Relaxed structures from a DFT study of interstitial F at the Frank partial of vacancy type in Si (Fd-3m)

They can include metastable forms and reference structures, such as a clean host or a free molecule. Learned potentials proposed many of the starting structures, and made any amorphous part.

The defect in the dipole's cell (FSi616, net moment 1 μB), relaxed in r2SCAN:
617
Lattice="21.269 -20.057 -2.2998 19.0102 20.057 1.6686 0 0 15.3992" pbc="T T T"
Si 31.876 -7.071 -0.551
Si 34.04 -6.044 -0.586
Si 29.607 -3.625 -0.563
Si 34.059 -3.647 -0.611
Si 36.29 -2.782 -0.623
F 29.411 -1.834 -0.547
Si 22.996 -13.399 -0.36
Si 23.021 -11.051 -0.363
Si 29.715 -10.614 -0.444
Si 25.248 -10.201 -0.392
Si 25.263 -7.854 -0.389
Si 20.744 -7.297 -0.355
Si 27.452 -6.908 -0.427
Si 27.438 -4.565 -0.404
Si 22.938 -4.216 -0.357
Si 18.598 -1.135 -0.364
Si 18.444 -17.273 -0.34
Si 20.716 -16.526 -0.347
Si 20.741 -14.178 -0.341
Si 16.198 -13.306 -0.303
Si 16.207 -10.947 -0.294
Si 18.489 -10.335 -0.328
Si 18.504 -8.017 -0.335
Si 14.021 -6.879 -0.293
Si 20.735 -4.99 -0.35
Si 14.038 -4.546 -0.328
Si 16.344 -4.169 -0.342
Si 22.763 -1.935 -0.291
Si 11.761 -9.71 -0.195
Si 11.731 -7.323 -0.163
Si 24.873 -1.111 -0.214
Si 7.359 -6.054 -0.085
Si 24.792 1.154 -0.106
Si 7.393 -3.638 -0.043
Si 9.662 -2.888 -0.048
Si 2.822 -0.385 0.042
Si 7.311 0.433 0.13
Si 27.055 1.43 0.059
Si 9.546 -0.353 0.242
Si 30.783 0.512 1.124
Si 32.977 -0.405 1.181
Si 32.918 -2.857 1.305
Si 13.18 -1.368 1.277
Si 39.71 -0.38 1.302
Si 37.466 0.4 1.277
Si 30.742 -6.4 1.399
Si 30.793 -3.992 1.4
Si 15.458 -1.136 1.435
Si 30.644 2.993 1.39
Si 32.915 3.693 1.367
Si 32.935 6.102 1.406
Si 26.369 -13.274 1.54
Si 26.397 -10.902 1.531
Si 28.578 -9.912 1.494
Si 28.616 -7.532 1.495
Si 24.125 -7.152 1.546
Si 15.425 1.129 1.533
Si 28.551 7.364 1.487
Si 28.522 9.749 1.518
Si 21.864 -17.291 1.575
Si 24.121 -16.497 1.569
Si 17.323 -14.118 1.614
Si 24.141 -14.137 1.563
Si 19.6 -13.422 1.59
Si 19.626 -11.084 1.592
Si 21.88 -10.322 1.567
Si 15.113 -10.089 1.639
Si 21.897 -7.989 1.568
Si 15.111 -7.746 1.627
Si 17.401 -7.24 1.593
Si 17.422 -4.942 1.584
Si 24.122 -4.823 1.561
Si 19.641 -4.226 1.579
Si 26.313 -3.88 1.551
Si 12.967 -3.655 1.596
Si 19.613 -1.92 1.569
Si 21.757 -1.149 1.632
Si 17.532 1.951 1.608
Si 26.261 6.918 1.616
Si 21.797 10.359 1.649
Si 24.079 10.981 1.615
Si 24.094 13.342 1.624
Si 12.839 -10.638 1.711
Si 26.073 -1.585 1.712
Si 21.679 1.152 1.689
Si 17.351 4.23 1.681
Si 23.942 4.192 1.663
Si 12.767 4.422 1.74
Si 26.246 4.587 1.652
Si 19.552 5.008 1.671
Si 19.542 7.314 1.677
Si 14.984 7.811 1.715
Si 21.781 8.04 1.656
Si 15.018 10.171 1.716
Si 17.246 11.045 1.686
Si 17.28 13.397 1.682
Si 19.535 14.186 1.661
Si 19.566 16.536 1.667
Si 21.838 17.289 1.66
Si 8.414 -6.995 1.824
Si 10.659 -6.368 1.787
Si 10.663 -3.951 1.836
Si 23.815 1.923 1.8
Si 12.796 6.8 1.755
Si 10.561 10.584 1.769
Si 3.977 -3.554 1.909
Si 6.248 -2.806 1.899
Si 3.994 2.792 1.944
Si 10.69 3.141 1.933
Si 6.228 3.649 1.935
Si 6.239 6.041 1.911
Si 8.414 7.042 1.879
Si 6.196 -0.394 2.03
Si 27.672 0.135 2.01
Si 3.959 0.401 1.979
Si 10.564 0.676 2.224
Si 29.719 -0.651 2.907
Si 12.603 -0.121 3.145
Si 34.093 0.415 3.138
Si 34.054 -3.643 3.237
Si 29.585 -3.142 3.235
Si 36.288 -2.783 3.226
Si 36.327 -0.39 3.187
Si 31.882 -7.087 3.324
Si 34.04 -6.042 3.263
Si 34.04 2.832 3.274
Si 36.309 3.575 3.261
Si 31.872 7.033 3.349
Si 29.719 -10.618 3.413
Si 27.48 -6.816 3.424
Si 27.52 -4.439 3.441
Si 16.456 -1.899 3.381
Si 29.62 4.006 3.353
Si 29.624 6.416 3.39
Si 18.445 -17.274 3.51
Si 20.717 -16.524 3.503
Si 20.744 -14.175 3.51
Si 22.999 -13.391 3.49
Si 16.188 -13.317 3.547
Si 23.03 -11.04 3.487
Si 18.484 -10.34 3.522
Si 25.258 -10.175 3.459
Si 18.499 -8.022 3.516
Si 25.292 -7.817 3.461
Si 20.739 -7.301 3.497
Si 20.73 -4.994 3.502
Si 14.037 -4.546 3.522
Si 16.344 -4.168 3.508
Si 22.932 -4.22 3.495
Si 18.599 -1.135 3.486
Si 18.532 1.165 3.539
Si 14.215 1.584 3.453
Si 25.171 7.78 3.545
Si 25.171 10.123 3.533
Si 27.444 10.676 3.461
Si 16.202 -10.955 3.556
Si 14.021 -6.879 3.557
Si 22.756 -1.94 3.562
Si 24.865 -1.122 3.634
Si 20.672 1.937 3.604
Si 27.317 3.682 3.57
Si 13.967 3.87 3.641
Si 20.646 4.244 3.592
Si 16.155 4.823 3.615
Si 22.864 4.964 3.587
Si 16.151 7.151 3.632
Si 22.883 7.263 3.578
Si 18.378 7.997 3.606
Si 18.398 10.33 3.606
Si 13.877 10.89 3.647
Si 20.652 11.099 3.579
Si 13.911 13.267 3.637
Si 20.681 13.437 3.582
Si 16.136 14.14 3.61
Si 22.958 14.141 3.557
Si 16.161 16.503 3.602
Si 18.418 17.301 3.595
Si 11.761 -9.711 3.654
Si 11.731 -7.324 3.686
Si 24.832 1.146 3.729
Si 11.66 7.491 3.693
Si 11.702 9.879 3.691
Si 7.359 -6.053 3.765
Si 7.393 -3.637 3.807
Si 9.662 -2.888 3.803
Si 9.557 6.314 3.803
Si 2.821 -0.386 3.892
Si 0.576 0.391 3.867
Si 27.11 1.39 3.878
Si 7.365 2.867 3.864
Si 9.544 3.886 3.852
Si 7.311 0.433 3.98
Si 9.547 -0.353 4.092
Si 30.737 0.372 4.907
Si 32.973 -0.418 5.032
Si 13.182 -1.368 5.128
Si 37.462 0.399 5.125
Si 30.721 -6.317 5.223
Si 30.743 -3.882 5.169
Si 32.918 -2.853 5.156
Si 39.707 -0.38 5.151
Si 30.624 2.916 5.219
Si 32.892 3.665 5.214
Si 28.579 -9.891 5.338
Si 28.624 -7.502 5.334
Si 15.461 -1.136 5.286
Si 32.924 6.083 5.255
Si 28.551 7.365 5.337
Si 21.866 -17.289 5.425
Si 24.122 -16.494 5.419
Si 24.144 -14.133 5.412
Si 19.6 -13.422 5.439
Si 26.371 -13.266 5.389
Si 19.627 -11.083 5.441
Si 26.401 -10.891 5.378
Si 21.882 -10.318 5.416
Si 21.903 -7.986 5.416
Si 17.399 -7.241 5.444
Si 24.131 -7.144 5.393
Si 17.42 -4.943 5.434
Si 24.131 -4.815 5.407
Si 19.639 -4.227 5.43
Si 26.321 -3.864 5.385
Si 12.967 -3.655 5.446
Si 19.61 -1.921 5.421
Si 15.421 1.128 5.383
Si 28.521 9.749 5.368
Si 17.323 -14.12 5.463
Si 15.111 -10.092 5.489
Si 15.109 -7.748 5.477
Si 21.753 -1.151 5.484
Si 21.694 1.15 5.532
Si 17.527 1.951 5.458
Si 17.351 4.231 5.53
Si 23.943 4.185 5.51
Si 26.247 4.573 5.493
Si 19.552 5.008 5.52
Si 26.263 6.908 5.46
Si 19.541 7.315 5.526
Si 21.78 8.041 5.505
Si 21.797 10.36 5.499
Si 17.246 11.045 5.536
Si 24.078 10.984 5.464
Si 24.094 13.344 5.473
Si 17.279 13.397 5.533
Si 19.535 14.186 5.512
Si 19.565 16.536 5.518
Si 21.838 17.288 5.51
Si 12.837 -10.642 5.561
Si 10.659 -6.368 5.636
Si 26.075 -1.575 5.564
Si 23.837 1.914 5.634
Si 12.767 4.422 5.59
Si 12.795 6.799 5.606
Si 14.983 7.811 5.565
Si 15.017 10.171 5.567
Si 10.567 10.575 5.632
Si 8.414 -6.995 5.674
Si 10.663 -3.951 5.686
Si 6.248 -2.806 5.749
Si 8.417 7.04 5.732
Si 3.977 -3.555 5.76
Si 3.96 0.401 5.829
Si 3.995 2.793 5.794
Si 10.689 3.141 5.783
Si 6.229 3.649 5.787
Si 6.24 6.04 5.763
Si 6.196 -0.395 5.879
Si 27.683 0.138 5.86
Si 10.564 0.676 6.074
Si 29.722 -0.664 6.776
Si 36.323 -0.389 7.037
Si 12.603 -0.121 6.995
Si 34.088 0.413 6.984
Si 31.861 -7.047 7.148
Si 34.035 -6.039 7.112
Si 34.051 -3.644 7.084
Si 29.595 -3.132 7.087
Si 36.284 -2.782 7.076
Si 34.037 2.826 7.118
Si 36.306 3.574 7.109
Si 16.458 -1.899 7.233
Si 29.622 3.985 7.181
Si 29.623 6.404 7.233
Si 31.868 7.027 7.196
Si 23.002 -13.387 7.339
Si 23.034 -11.035 7.336
Si 29.716 -10.606 7.256
Si 25.262 -10.166 7.307
Si 25.299 -7.806 7.309
Si 20.742 -7.299 7.345
Si 27.488 -6.8 7.27
Si 27.522 -4.42 7.283
Si 22.937 -4.218 7.342
Si 18.602 -1.136 7.339
Si 14.215 1.584 7.304
Si 27.444 10.677 7.309
Si 18.447 -17.272 7.357
Si 20.718 -16.522 7.351
Si 20.746 -14.172 7.358
Si 16.189 -13.318 7.395
Si 16.202 -10.955 7.405
Si 18.485 -10.34 7.371
Si 18.501 -8.021 7.365
Si 14.02 -6.879 7.407
Si 20.735 -4.992 7.351
Si 14.038 -4.545 7.372
Si 16.344 -4.168 7.358
Si 22.76 -1.938 7.413
Si 18.534 1.164 7.384
Si 20.674 1.937 7.443
Si 27.318 3.683 7.418
Si 20.646 4.243 7.441
Si 22.864 4.963 7.434
Si 22.883 7.261 7.425
Si 25.17 7.781 7.387
Si 25.17 10.123 7.379
Si 20.652 11.099 7.429
Si 20.681 13.437 7.432
Si 22.958 14.14 7.407
Si 18.416 17.3 7.445
Si 11.761 -9.71 7.503
Si 11.731 -7.324 7.536
Si 24.868 -1.117 7.487
Si 13.967 3.869 7.491
Si 16.156 4.823 7.465
Si 16.152 7.151 7.482
Si 11.662 7.487 7.548
Si 18.378 7.997 7.456
Si 11.705 9.873 7.549
Si 18.398 10.33 7.456
Si 13.877 10.89 7.498
Si 13.909 13.269 7.487
Si 16.135 14.14 7.461
Si 16.159 16.503 7.452
Si 7.359 -6.054 7.615
Si 24.832 1.149 7.579
Si 7.393 -3.638 7.657
Si 9.662 -2.888 7.652
Si 2.822 -0.386 7.741
Si 0.578 0.392 7.714
Si 27.11 1.393 7.724
Si 7.364 2.866 7.715
Si 9.544 3.884 7.703
Si 9.558 6.312 7.656
Si 7.311 0.433 7.831
Si 9.547 -0.353 7.942
Si 30.742 0.374 8.754
Si 32.975 -0.419 8.882
Si 30.742 -3.88 9.022
Si 32.916 -2.855 9.006
Si 13.18 -1.369 8.977
Si 39.712 -0.38 8.998
Si 37.469 0.4 8.969
Si 30.72 -6.314 9.075
Si 15.458 -1.137 9.135
Si 30.624 2.914 9.057
Si 32.893 3.662 9.06
Si 32.924 6.081 9.104
Si 26.37 -13.265 9.238
Si 26.401 -10.89 9.226
Si 28.578 -9.888 9.186
Si 28.623 -7.5 9.181
Si 24.133 -7.141 9.24
Si 26.323 -3.86 9.231
Si 15.426 1.128 9.232
Si 28.55 7.365 9.179
Si 28.522 9.749 9.216
Si 21.865 -17.289 9.274
Si 24.122 -16.494 9.268
Si 17.324 -14.118 9.311
Si 24.144 -14.132 9.261
Si 19.602 -13.42 9.288
Si 19.629 -11.081 9.29
Si 21.884 -10.317 9.265
Si 15.113 -10.089 9.337
Si 21.905 -7.984 9.265
Si 15.111 -7.746 9.326
Si 17.401 -7.239 9.293
Si 17.423 -4.942 9.283
Si 24.134 -4.812 9.257
Si 19.643 -4.226 9.279
Si 12.967 -3.655 9.296
Si 19.619 -1.92 9.274
Si 21.764 -1.15 9.338
Si 17.533 1.951 9.306
Si 26.242 4.59 9.331
Si 26.26 6.92 9.304
Si 21.797 10.359 9.348
Si 24.079 10.98 9.313
Si 24.094 13.341 9.323
Si 12.839 -10.638 9.409
Si 26.084 -1.57 9.417
Si 21.682 1.151 9.376
Si 17.352 4.23 9.38
Si 23.941 4.19 9.36
Si 12.769 4.419 9.441
Si 19.552 5.007 9.369
Si 19.542 7.314 9.376
Si 14.985 7.811 9.415
Si 21.781 8.04 9.354
Si 15.019 10.171 9.416
Si 17.247 11.045 9.386
Si 17.28 13.397 9.382
Si 19.535 14.186 9.361
Si 19.565 16.536 9.367
Si 21.838 17.289 9.36
Si 8.414 -6.996 9.524
Si 10.658 -6.368 9.486
Si 10.662 -3.951 9.536
Si 23.819 1.919 9.472
Si 12.799 6.795 9.457
Si 10.558 10.602 9.47
Si 3.977 -3.555 9.609
Si 6.248 -2.807 9.599
Si 3.995 2.794 9.644
Si 10.691 3.139 9.633
Si 6.229 3.652 9.636
Si 6.24 6.044 9.611
Si 8.415 7.047 9.579
Si 6.195 -0.395 9.729
Si 27.685 0.154 9.711
Si 3.959 0.402 9.678
Si 10.564 0.675 9.925
Si 29.72 -0.652 10.624
Si 12.604 -0.122 10.845
Si 34.111 0.41 10.823
Si 34.056 -3.645 10.931
Si 29.578 -3.134 10.937
Si 36.29 -2.783 10.925
Si 36.34 -0.391 10.882
Si 31.871 -7.066 10.986
Si 34.039 -6.041 10.962
Si 34.042 2.827 10.966
Si 36.31 3.575 10.957
Si 29.62 4.002 11.014
Si 31.872 7.032 11.043
Si 29.718 -10.614 11.099
Si 27.481 -6.811 11.117
Si 27.518 -4.433 11.13
Si 16.455 -1.899 11.08
Si 29.625 6.415 11.078
Si 18.446 -17.272 11.207
Si 20.718 -16.523 11.202
Si 20.745 -14.173 11.208
Si 23 -13.389 11.189
Si 16.196 -13.309 11.245
Si 23.031 -11.038 11.185
Si 18.488 -10.336 11.22
Si 25.259 -10.172 11.156
Si 18.503 -8.018 11.214
Si 25.294 -7.813 11.157
Si 20.744 -7.297 11.194
Si 20.737 -4.99 11.201
Si 14.038 -4.546 11.222
Si 16.344 -4.168 11.207
Si 22.94 -4.216 11.192
Si 18.598 -1.135 11.185
Si 18.537 1.165 11.236
Si 14.218 1.583 11.153
Si 25.172 7.778 11.24
Si 25.171 10.121 11.23
Si 27.444 10.675 11.159
Si 16.206 -10.949 11.254
Si 14.021 -6.879 11.256
Si 22.777 -1.935 11.27
Si 24.893 -1.116 11.35
Si 20.678 1.938 11.296
Si 27.312 3.729 11.259
Si 13.969 3.868 11.341
Si 20.647 4.244 11.291
Si 16.156 4.823 11.315
Si 22.864 4.965 11.285
Si 16.152 7.15 11.332
Si 22.884 7.263 11.276
Si 18.379 7.997 11.306
Si 18.399 10.33 11.306
Si 13.876 10.892 11.346
Si 20.653 11.098 11.279
Si 13.908 13.269 11.333
Si 20.681 13.437 11.281
Si 16.135 14.14 11.309
Si 22.959 14.14 11.257
Si 16.159 16.503 11.299
Si 18.417 17.301 11.294
Si 11.761 -9.71 11.352
Si 11.731 -7.324 11.385
Si 24.8 1.152 11.418
Si 11.66 7.493 11.391
Si 11.701 9.882 11.384
Si 7.359 -6.054 11.465
Si 7.393 -3.638 11.507
Si 9.662 -2.888 11.503
Si 27.062 1.453 11.527
Si 9.559 6.314 11.501
Si 2.821 -0.385 11.591
Si 0.576 0.392 11.565
Si 7.365 2.867 11.563
Si 9.544 3.886 11.55
Si 7.311 0.433 11.68
Si 9.546 -0.353 11.792
Si 30.844 0.479 12.489
Si 33.018 -0.419 12.73
Si 30.771 -3.927 12.829
Si 13.181 -1.368 12.827
Si 37.466 0.401 12.824
Si 30.731 -6.36 12.919
Si 32.932 -2.858 12.86
Si 39.709 -0.38 12.851
Si 30.647 2.975 12.895
Si 32.916 3.686 12.908
Si 28.58 -9.906 13.031
Si 28.617 -7.522 13.024
Si 15.459 -1.137 12.985
Si 32.932 6.098 12.953
Si 28.552 7.363 13.031
Si 21.864 -17.29 13.124
Si 24.121 -16.496 13.118
Si 24.142 -14.136 13.11
Si 19.603 -13.419 13.138
Si 26.37 -13.272 13.086
Si 19.629 -11.079 13.14
Si 26.398 -10.899 13.074
Si 21.884 -10.316 13.114
Si 21.904 -7.982 13.114
Si 17.401 -7.239 13.142
Si 24.134 -7.141 13.089
Si 17.422 -4.942 13.133
Si 24.136 -4.807 13.108
Si 19.641 -4.226 13.128
Si 26.337 -3.858 13.081
Si 12.967 -3.655 13.145
Si 19.612 -1.92 13.119
Si 15.426 1.127 13.083
Si 28.523 9.748 13.066
Si 17.326 -14.114 13.162
Si 15.113 -10.089 13.188
Si 15.111 -7.746 13.176
Si 21.755 -1.148 13.181
Si 21.688 1.153 13.233
Si 17.532 1.951 13.156
Si 17.352 4.23 13.23
Si 23.941 4.192 13.211
Si 26.244 4.586 13.198
Si 19.553 5.007 13.22
Si 26.262 6.917 13.163
Si 19.542 7.314 13.226
Si 21.782 8.04 13.205
Si 21.797 10.359 13.199
Si 17.246 11.045 13.235
Si 24.079 10.981 13.164
Si 24.094 13.342 13.173
Si 17.279 13.397 13.231
Si 19.535 14.186 13.211
Si 19.565 16.536 13.216
Si 21.838 17.288 13.209
Si 12.838 -10.637 13.26
Si 10.659 -6.369 13.335
Si 26.12 -1.557 13.285
Si 23.827 1.922 13.334
Si 12.767 4.421 13.289
Si 12.795 6.8 13.303
Si 14.984 7.811 13.265
Si 15.017 10.171 13.265
Si 10.562 10.589 13.315
Si 8.415 -6.997 13.373
Si 10.663 -3.952 13.385
Si 6.247 -2.806 13.449
Si 8.416 7.042 13.426
Si 3.977 -3.555 13.459
Si 27.613 0.294 13.523
Si 3.959 0.401 13.528
Si 3.995 2.793 13.493
Si 10.689 3.141 13.482
Si 6.229 3.65 13.484
Si 6.24 6.041 13.458
Si 6.195 -0.395 13.579
Si 10.564 0.676 13.774
Si 29.735 -0.058 14.416
Si 36.331 -0.388 14.739
Si 12.604 -0.12 14.694
Si 34.102 0.425 14.688
Si 34.041 2.84 14.82
Si 36.312 3.579 14.809
Si 16.456 -1.899 14.931
Si 29.625 3.997 14.884
Si 29.624 6.414 14.933
Si 31.871 7.034 14.896
Si 14.217 1.584 15.002
Si 27.445 10.674 15.009
Si 18.536 1.165 15.086
Si 20.676 1.938 15.149
Si 27.317 3.706 15.129
Si 20.646 4.244 15.142
Si 22.864 4.964 15.137
Si 22.884 7.263 15.127
Si 25.172 7.78 15.094
Si 25.171 10.122 15.081
Si 20.653 11.099 15.129
Si 20.681 13.437 15.131
Si 22.958 14.14 15.106
Si 18.417 17.301 15.144
Si 13.967 3.87 15.19
Si 16.156 4.823 15.165
Si 16.152 7.151 15.181
Si 11.66 7.491 15.241
Si 18.379 7.997 15.156
Si 11.701 9.879 15.235
Si 18.398 10.33 15.155
Si 13.876 10.89 15.196
Si 13.909 13.268 15.184
Si 16.136 14.14 15.16
Si 16.161 16.503 15.151
Si 0.577 0.391 15.416
Si 7.364 2.867 15.413
Si 9.544 3.886 15.401
Si 9.557 6.314 15.351
